Calculated properties

| compound | space group | case | theory | remark | result |
|---|---|---|---|---|---|
| Mg6PtGa2 | P31m | - | PBEsol | - | density of states within about 0.4 eV of the Fermi level 0.352 states/eV per atom |
| Sn3Te | P4/mmm | - | r2SCAN | - | density of states within about 0.4 eV of the Fermi level 0.411 states/eV per atom |
| Sc4Au3Sn | R-3m | - | PET-MAD-S 1.6 (machine-learned potential) | without LO-TO splitting | top optical phonon 215 cm-1 |
| (010)-oriented Na5InO4 surface | Pmmn | film thickness 15.2 Å | HISS | - | ionization energy 4.92 eV |
| B2 RuAl | - | Pt_Al defect, site fraction 1/16 | r2SCAN | - | substitution energy 2.03 eV |
| Ta2Nb3C4 | C2/m | neutral Nb_i defect, calculated in a cell of 27 atoms | r2SCAN | - | density of states within about 0.4 eV of the Fermi level 0.366 states/eV per atom |
| CaLa2CrO6 | R-3 | N substituting for O, 1 in 18 | r2SCAN | - | lattice constant a 5.783 Å; lattice constant c 13.59 Å; mean distance from the doped site to its nearest neighbour 1.622 Å; change in volume per atom 1.252 % |
| (11-20)-oriented Nb2AuC surface | R3m | film thickness 9.4 Å | optPBE-vdW | doubtful: it includes the strain energy of another functional's geometry | surface energy 2.35 J/m2 |
| MnBiSe2Br | - | thin (001)-oriented layer, thickness t ≈ 13 Å | r2SCAN | not the ground state | largest spin moment on one atom 4.508 μB |
| Rb2KNiF6 | Fm-3m | Ba substituting for Rb, 1 in 8 | AM05 | - | density of states within about 0.4 eV of the Fermi level 0.465 states/eV per atom; spin polarisation near the Fermi level 18.98 %; net spin moment of the cell 5.157 μB; largest spin moment on one atom 0.995 μB |
| ε-InSe | P-6m2 | Na substituting for Se (site 2 of 2), 1 in 16 | r2SCAN+D3(BJ) | - | lattice constant a 4.000 Å; lattice constant c 17.05 Å; mean distance from the doped site to its 3 nearest neighbours 3.001 Å; change in volume per atom -0.149 % |
| IrCoGe4 | P4/mmm | - | PBEsol | - | density of states within about 0.2 eV of the Fermi level 0.406 states/eV per atom; shear modulus (Hill average) 36.16 GPa; Young's modulus (Hill average) 100.2 GPa; elastic constant C11 192.0 GPa; elastic constant C12 106.0 GPa; elastic constant C13 132.8 GPa |
| MgAl2Se4 | P-42m | - | B1WC | - | calculated widest gap near the Fermi level 2.998 eV; calculated gap between filled and empty levels 2.998 eV |
| (10-10)-oriented RuCoNi2 surface | R-3m | film thickness 4.4 Å | PBEsol+DMFT | - | largest lasting moment of a d shell in the paramagnet 1.498 μB; largest instantaneous moment of a d shell 1.831 μB; mass enhancement of the quasiparticles 2.813 |
| Hf3Zr4VN8 | R-3m | neutral Va_N defect (next to 3 Hf and 3 Zr), calculated in a cell of 32 atoms | HSE06 | - | net spin moment of the cell 3.684 μB; largest spin moment on one atom 2.118 μB |
| NbTi3O8 | Pmm2 | neutral Vac_Ti defect (site 3 of 3), calculated in a cell of 24 atoms | r2SCAN+SOC | - | density of states within about 0.4 eV of the Fermi level 0.414 states/eV per atom |
| KRh2P2 | I4/mmm | - | SevenNet-0 (machine-learned potential) | - | energy of formation -0.76 eV/atom |
| Ta3B2 | - | thin (101)-oriented layer, approx. thickness 9 Å, Hf instead of the outermost Ta | HSE06 | - | density of states within about 0.2 eV of the Fermi level 0.349 states/eV per atom |
| Ba2AuO2Br | R-3m | (11-20) surface, 8.6 Å film | SCAN+rVV10 | - | ionization energy 3.80 eV |
| (100)-oriented LaRuGe surface | P4/nmm | film thickness 8.6 Å | HSE06 | - | work function 3.29 eV |
| (001)-oriented Au4Cu surface | I4/mmm | film thickness 9.7 Å | PBEsol | - | density of states within about 0.2 eV of the Fermi level 0.269 states/eV per atom |
| (10-10)-oriented Sc4Ru3Ga surface | R-3m | film thickness 6.5 Å | WC | doubtful: it includes the strain energy of another functional's geometry | surface energy 2.15 J/m2 |
| Al5As4Sb | Cm | neutral Sb vacancy, 50-atom cell, from the pure elements | LDA | doubtful: it includes the strain energy of another functional's geometry | defect formation energy 3.03 eV |
| BaPdTe | P6_3/mmc | Y_Ba defect, site fraction 1/8 | PET-OMat-S (machine-learned potential) | - | substitution energy 1.06 eV |